Simulation summary

Crystal	Symmetry	System	Method	Remark	Result
NbN	P-6m2	Mo at the Nb position	optB86b-vdW on r²SCAN geometries	not checked against measurements	Mo impurity formation energy, referenced to bulk Mo and bulk Nb 1.25 eV
hydroxylated m-HfO2(-111) (2.3 terminal OH nm⁻², 2.3 bridging OH nm⁻²)	-	reaction O-H* + HfCp(NMe2)3 → O-Hf(NMe2)3* + CpH (first ligand exchange), 1.31 nm² slab cell	rev-vdW-DF2//r²SCAN+rVV10	not checked against measurements	energy of adsorption before reaction, with negative values for bound states -0.81 eV; reaction energy from separated reactants to separated products -2.21 eV; energy of the adsorbed products relative to the separated reactants, before desorption -2.63 eV; product desorption energy 0.42 eV
adsorbed Ir(CH2CHCH) on Ir(211)	-	-	rev-vdW-DF2	-	net QTAIM charge on the adsorbate -0.13 e; work-function difference between the surface with and without the adsorbate, one adsorbate per 1.09 nm² -0.54 eV; highest harmonic vibrational frequency of the adsorbate 3081 cm-1
aqueous protolytic equilibrium [ScF(H2O)5]²⁺ ⇄ [ScF(OH)(H2O)4]⁺ + H⁺	-	-	LC-ωPBE-D3(BJ)/SMD//B3LYP-D4 with no outer waters and a literature proton hydration energy	the same calculation in ωB97M-V/SMD missed its lab check; the method's mean absolute error on like measurements is 4.1 log units	−log₁₀ K_a (T = 25 °C) 4.0
In-Zn-O in the amorphous phase (In:Zn at. ratio 1:5)	-	O atom (bonded to 1 In and 4 Zn; to 4 Zn without the defect; 3.43 Å from the defect) at an O vacancy holding one H (charge -1; as H on metal; the missing O was bonded to 4 Zn; nearest metals Zn at 1.8 Å, Zn at 1.9 Å, Zn at 2.4 Å, Zn at 2.6 Å and Zn at 3.2 Å)	r²SCAN	not checked against measurements; a learned potential made the glass; it may ionize in a larger cell; metals trap two of the electrons, and in HSE06 such forms are almost never as stable as charge +1; without the cell's charged background, about 0.2 eV higher per unit of positive charge; with the core hole its sign may differ	initial-state O 1s core-level shift (CLS) from the mean O binding energy in the defect-free film -0.13 eV; initial-state ΔBE(O 1s) vs. the same atom without the defect -0.20 eV
the aqueous cleavage of the Si-N bond of Si(OH)3-NHSiH3 (a cluster model of silicon nitride) by water (helped by NH4⁺)	-	3 further explicit waters, etchant at 1 mol/L, associative path	LC-ωPBE-D3(BJ)/SMD//B3LYP-D4	this method missed its lab check	ΔG of the reactant complex vs. separated reactants (25 °C) 21.8 kJ mol⁻¹; first transition-state free energy with respect to infinitely separated reactants (silicon–oxygen bond formation and hydrogen transfer, 25 °C) 70.0 kJ mol⁻¹; relative free energy ΔG of the adduct IM1 at 25 °C (separated reactants taken as zero) 62.0 kJ mol⁻¹; Gibbs free energy of TS2 (2 H transfers) relative to the separated reactants at 25 °C 60.1 kJ mol⁻¹; Gibbs free energy change from the separated reactants to the second intermediate, an adduct, at 25 °C 27.2 kJ mol⁻¹; Gibbs energy ΔG of the Si–N bond-breaking transition state TS3 at 25 °C referenced to infinitely separated reactants 37.3 kJ mol⁻¹
underdense amorphous InGaZnO4 of density 5.53 g/cm³	-	Ga atom (bonded to 4 O; 2.34 Å from the defect) at interstitial H (charge +1; as a hydroxyl; nearest metals Ga at 2.3 Å, Ga at 2.3 Å, Zn at 2.5 Å, In at 2.9 Å and In at 3.0 Å)	r²SCAN	not checked against measurements; a learned potential made the glass; includes a lasting rearrangement of the glass; without the cell's charged background, about 0.2 eV higher per unit of positive charge; with the core hole its sign may differ	initial-state Ga 1s core-level shift (CLS) from the mean Ga binding energy in the defect-free film -0.12 eV; initial-state ΔBE(Ga 1s) vs. the same atom without the defect 0.21 eV
otherwise H-passivated 4H-SiC(0001) surface with bilayer-high steps	-	reaction SiCl3CH3(g) → SiCl2CH3* + Cl* (dissociative adsorption; SiCl2CH3 goes to the C atom and Cl to the Si atom) at an atom of a step's edge and a top atom bonded to it (bare C and bare Si), 2.62 nm² slab cell	rev-vdW-DF2//r²SCAN+rVV10	not checked against measurements	energy of adsorption before reaction, with negative values for bound states -0.68 eV; reaction energy relative to the separated reactants -1.87 eV
Si4O5N2 on (001)-oriented Si	-	Si dangling bond (backed by three Si, a model of the Pb1 centre) near the interface, 1.0 Å into the Si from interface 2, total charge 0, reaction: among the atoms of Si-F + H2O, a step that breaks Si-F and Si-O and forms Si-O and Si-F	RPBE	one path at one site in one model; not checked against measurements	reaction energy 0.83 eV
Si–O bond breaking by HF(aq) in the oxide of SiGe modeled as a SiF3-OGe(OH)3 cluster	-	microsolvated by 3 extra waters, 1 mol/L etchant, associative route	r²SCAN-D4/SMD//B3LYP-D4	this method missed its lab check; the change with temperature is unreliable	log10 of the per-bond transition state theory rate in s⁻¹ at 80 °C in 1 M etchant 7.9
MgCu2-type Pd2Ba	-	r²SCAN geometry	r²SCAN + spin-orbit coupling	-	ρ₀ × λ, isotropic constant electron mean free path 58.1 ×10⁻¹⁶ Ω m²
an isolated pair of neutral P and Mn atoms	-	lowest electronic state found, spin-unrestricted	scalar-relativistic r²SCAN	-	net number of unpaired electrons at 0.5 Å 2; net number of unpaired electrons at 0.6 Å 2; net number of unpaired electrons at 0.7 Å 2; net number of unpaired electrons at 0.8 Å 2; net number of unpaired electrons at 0.9 Å 0.00; net number of unpaired electrons at 1 Å 0.00
TiN	Fm-3m	pure shear stress on the (110) plane in the [1-10] direction	RPBE	past the first instability in r2SCAN	shear stress (true) at 14% applied shear strain 23.6 GPa; shear stress (true) at 17.5% applied shear strain 25.3 GPa; shear stress (true) at 21% applied shear strain 25.4 GPa; shear stress (true) at 24.5% applied shear strain 24.5 GPa
one Co atom on suspended single-layer 1H-WSe2 with a pair of neighbouring V_Se in the upper face	-	adsorbed from above	r²SCAN+rVV10	-	Bader charge on the Co atom -0.02 e; Hirshfeld spin moment of Co 1.45 μ_B; net spin moment 1 μ_B; d_min(Co–W) 2.34 angstrom; d_min(Co–Se) 2.50 angstrom
gas-phase reaction Ru(C2H5)Cp(CO)2 + Si(OH)(CH3)(OSiH3)2 → Ru(OSi(CH3)(OSiH3)2)Cp(CO)2 + C2H6	-	second reactant: a molecular model of a silanol beside a methyl; surface modeled: a low-k organosilicate	transition-state theory with Eckart tunneling on r²SCAN-D4//ωB97X-D3(BJ)	not checked against measurements	log10 k at 100 °C (high-pressure limit, k in cm³ molecule⁻¹ s⁻¹) -45.4; log10 k at 200 °C (high-pressure limit, k in cm³ molecule⁻¹ s⁻¹) -39.5; log10 k at 300 °C (high-pressure limit, k in cm³ molecule⁻¹ s⁻¹) -35.6; log10 k at 400 °C (high-pressure limit, k in cm³ molecule⁻¹ s⁻¹) -32.8
gas-phase reaction YCl3(CO) → YCl3 + CO	-	-	ωB97M(2)//PBE0-D3(BJ)	not checked against measurements	bond dissociation enthalpy at 298 K 59.9 kJ mol⁻¹
wurtzite ZnO with Na on 4.17% of the cation sites and compensating vacancies on 2.08% of the O sites	-	stress-free, one quasi-random Zn46Na2O47 cell	r²SCAN+rVV10	the same calculation in HSE06 missed its lab check	theoretical energy band gap (counting any defect levels) 1.14 eV
dissociation step *CH2CH → *CH2 + *CH on the (0001) facet of Co	-	-	harmonic transition-state theory on r²SCAN+rVV10//rev-vdW-DF2	the same calculation in rev-vdW-DF2 missed its lab check on barriers	base-10 logarithm of the forward reaction rate constant in s⁻¹ at 200 °C 4.2; base-10 logarithm of the forward reaction rate constant in s⁻¹ at 300 °C 5.7; base-10 logarithm of the forward reaction rate constant in s⁻¹ at 400 °C 6.8; log10 of the site-normalized backward rate constant in s⁻¹ at unit coverages, 300 °C 8.8
AlN(0001), with three F for every four top Al atoms	-	etch step *AlF + *N + HF(g) + H2O(g) → *AlF-F + *N-H + H2O(g) (HF splitting its H-F bond over AlF and N, with H2O as the proton's relay), initial bonds (Å) of one N at the site: Al 1.91, Al 1.93, Al 1.94, Al 1.95, cell area (nm²): 1.00	rev-vdW-DF2//r²SCAN+rVV10	not checked against measurements; other bonds change too; the polar slab has an unscreened field	reaction energy from separated reactants to separated products at the most favorable site found -0.84 eV
SrTiO3-based perovskite alloy with 3 Y on the Sr sublattice and 3 Al on the Ti sublattice per 8 formula units	-	one SQS supercell relaxed to zero stress, P1 symmetry, pseudocubic a ≤ b ≤ c	GGA-PBEsol	not checked against measurements	cell length a 3.807 angstrom; b lattice parameter 3.810 angstrom; unit-cell edge length c 3.825 angstrom; volume per formula unit 55.48 Å³; average M–X–M angle between connected octahedra 160.5 deg; maximum deviation from 90° of the angles between lattice vectors 0.2 deg
aqueous species Y(C6H4O2)(H2O)7⁺	-	capped square antiprismatic, singlet, ligand bound by 2 phenolic O; ligand, in any protonation state: catecholate	B3LYP-D4/C-PCM with no outer waters	-	shortest bond length from Y to the ligand's phenolic O 2.292 Å; longest bond length from Y to the ligand's phenolic O 2.298 Å; shortest yttrium–water bond length 2.452 angstrom; d_max(Y–OH2) 2.584 angstrom
an N vacancy near the interface of SiO2 on Si3N4	-	5.8 Å into the amorphous Si3N4 from interface 1, at a site bonded to 3 Si, Fermi level at the VBM of amorphous Si3N4, against N2 molecules	HISS	one site in one model; includes a wider rearrangement of the stack; not converged with the cell's size; not checked against measurements	ΔH_f (q = +3) -0.68 eV
the gas-phase dissociative ionization e⁻ + SnCp(OH) → Sn(OH)⁺ + Cp + 2 e⁻	-	-	ωB97M-V//ωB97X-D3(BJ)	not checked against measurements	E_th (thermochemical, 0 K) 9.32 eV
polar orthorhombic (Pca21) Hf0.5Zr0.5O2 with Ge on 6.25% of the cation sites	-	(111) film at +1% biaxial strain, one quasi-random Hf15Zr15Ge2O64 cell, lowest unconstrained path found for polarization reversal in 32 formula units	GGA-PBEsol	not checked against measurements; the saddle is unconfirmed	ΔE_sw (switching barrier) 17.0 meV per formula unit